Simulation summary

## amorphous In-Ga-Zn oxide (In:Ga:Zn = 4:1:1), Ga atom (bonded to 4 O; 3.08 Å from the defect) at interstitial H (charge -1; as a hydroxyl; nearest metals Zn at 2.5 Å, In at 2.8 Å, In at 2.8 Å, Ga at 3.0 Å and Ga at 3.1 Å)
r²SCAN results
remark: not checked against measurements; a learned potential made the glass; it may ionize in a larger cell; metals trap two of the electrons, and in HSE06 such forms are almost never as stable as charge +1; without the cell's charged background, about 0.2 eV higher per unit of positive charge; with the core hole its sign may differ
initial-state Ga 1s core-level binding energy shift relative to the Ga average in the defect-free film: -0.30 eV
Ga 1s binding energy shift in the initial-state approximation, relative to the same atom without the defect: -0.14 eV

## amorphous InGaZnO4 quenched at 3 K/ps, Ga atom (bonded to 4 O; 2.94 Å from the defect) at interstitial H (charge +1; as a hydroxyl; nearest metals Zn at 2.4 Å, In at 2.6 Å, In at 2.7 Å, In at 2.8 Å and In at 2.8 Å)
r²SCAN results
remark: not checked against measurements; a learned potential made the glass; without the cell's charged background, about 0.2 eV higher per unit of positive charge; with the core hole its sign may differ
initial-state Ga 1s core-level binding energy shift relative to the Ga average in the defect-free film: -0.10 eV
Ga 1s binding energy shift in the initial-state approximation, relative to the same atom without the defect: 0.01 eV

## amorphous multicomponent oxide with In, Ga and Zn cations in a mole ratio of 2:1:1, Ga atom (neighbours O at 1.83, 1.88 and 1.89 Å; H at 1.71 Å; nearest metal Zn at 2.63 Å; 1.71 Å from the defect) at an O vacancy holding two H (charge +2; as one H on metal and a hydroxyl; the missing O was bonded to 1 In, 1 Ga and 1 Zn; nearest metals Ga at 1.8 Å, Zn at 2.1 Å, In at 2.1 Å, Ga at 3.0 Å and Zn at 3.6 Å)
r²SCAN results
remark: not checked against measurements; a learned potential made the glass; includes a lasting rearrangement of the glass; without the cell's charged background, about 0.2 eV higher per unit of positive charge; with the core hole its sign may differ
initial-state Ga 1s core-level binding energy shift relative to the Ga average in the defect-free film: 0.66 eV
Ga 1s binding energy shift in the initial-state approximation, relative to the same atom without the defect: 0.49 eV

## amorphous Ga-Zn-O with Ga:Zn = 5:1, Ga atom (bonded to 4 O; 3.81 Å from the defect) at interstitial H (charge -1; as H on metal; nearest metals Zn at 1.7 Å, Ga at 1.7 Å, Zn at 3.1 Å, Ga at 3.2 Å and Zn at 3.2 Å)
r²SCAN results
remark: not checked against measurements; a learned potential made the glass; usually not the lowest form at this charge; includes a lasting rearrangement of the glass; without the cell's charged background, about 0.2 eV higher per unit of positive charge; with the core hole its sign may differ
initial-state Ga 1s core-level binding energy shift relative to the Ga average in the defect-free film: 0.14 eV
Ga 1s binding energy shift in the initial-state approximation, relative to the same atom without the defect: -0.01 eV